| Compound | Space group | lab value | Theory | Result |
|---|---|---|---|---|
| Sc3Cu8Zn | R3m | - | r2SCAN meta-GGA | mean Bader basin volume (Sc) 11.2 Å³; mean Bader basin volume (Cu) 15.1 Å³; mean Bader basin volume (Zn) 15.9 Å³ |
| Ni2Rh6Pt | C2/m | - | r2SCAN meta-GGA | calculated band gap 0.00 eV |
| PrNdO2S | P3m1 | - | r2SCAN meta-GGA | volume 18.9 Å³ per atom |
| double half-Heusler Ti2FeNiSb2 | I-42d | - | r2SCAN meta-GGA | volume 16.9 Å³ per atom |
| BaEuAg2S2F2 | P4mm | - | r2SCAN meta-GGA | states at the Fermi level per eV per atom of its element (Ag 4d) 0.001; states at the Fermi level per eV per atom of its element (Ba 5d) 0.001; states at the Fermi level per eV per atom of its element (Eu 5d) 0.011; states at the Fermi level per eV per atom of its element (Eu 4f) 1.85; states at the Fermi level per eV per atom of its element (S 3p) 0.011; states at the Fermi level per eV per atom of its element (F 2p) 0.004 |
| BaPtSnSi2 | I4mm | - | r2SCAN meta-GGA | permittivity at 633 nm (ε1) 4.9; permittivity at 633 nm (ε2) 16 |
| C14H10N4O6Zn | P-1 | - | r²SCAN+SOC | valence spin splitting 0.00 meV; valence spin splitting coefficient α 0.00 eV Å; conduction spin splitting 0.00 meV; conduction spin splitting coefficient α 0.00 eV Å |
| NbFeCoZn | F-43m | - | r2SCAN meta-GGA | shear modulus 84.0 GPa; Young's modulus 214 GPa; Poisson ratio 0.27; density 8.57 g/cm³; hydrostatic bulk modulus 157 GPa; universal anisotropy index 0.60 |
| Ruddlesden–Popper Sr2FeO3F | - | Sr2FeO3F (K2NiF4 type): Néel temperature 358 K | r2SCAN meta-GGA | Neel temperature 395 K; mean field temperature 887 K; Curie Weiss temperature -816 K; magnon bandwidth 100 meV; fastest magnon speed 42 km/s |
| Ba2PtP2 | C2/m | - | r²SCAN+rVV10 | shear modulus 32.8 GPa; Young's modulus 83.7 GPa; Poisson ratio 0.27; density 6.69 g/cm³; hydrostatic bulk modulus 61.6 GPa; universal anisotropy index 0.18 |
| AcAgPb | P63mc | - | HSE06 hybrid DFT | calculated band gap 0.00 eV |
| ZrNbNiP | P21/m | - | r2SCAN meta-GGA | mean Bader charge (Zr) 1.52 e; mean Bader charge (Nb) 1.05 e; mean Bader charge (Ni) -1.13 e; mean Bader charge (P) -1.44 e |